First-principles data

| crystal | symmetry | theory | B0 [GPa] | observed |
|---|---|---|---|---|
| Al6MnSn2 | P-62m, no. 189 | MACE-MPA-0 (machine-learned potential) | 63 | - |
| Bi2Ru | C2/m, no. 12 | r2SCAN | 40 | - |
| 1T-HfS2 | P-3m1, no. 164 | rev-vdW-DF2 | 39 | bulk modulus = 31.9 GPa |
| O2Sn | Pbca, no. 61 | SG4 | 164 | O2Sn (cassiterite (rutile structure), P42/mnm): bulk modulus = 212.3 GPa (298 K, adiabatic) |
| Li2MgI4 | P-1 | PET-MAD-S 1.6 (machine-learned potential) | 20 | - |
| Ge4Se3Sn2Te3 | C2/m, no. 12 | PET-OMat-S (machine-learned potential) | 28 | - |
| CGaTi3 | Pm-3m, no. 221 | HSEsol+SOC | 182 | - |
| Ta2Cr3Ru | R-3m | PET-OMat-S (machine-learned potential) | 226 | - |
| CoAl2Si2 | C2/m | MACE-MPA-0 (machine-learned potential) | 117 | - |
| Nb2Rh | Fmmm, no. 69 | r2SCAN | 208 | - |
| Ag3Na2P2Rb | R-3m, no. 166 | r2SCAN | 34 | - |
| Al2Co6Ga3In | Cm, no. 8 | SevenNet-l3i5 (machine-learned potential) | 173 | - |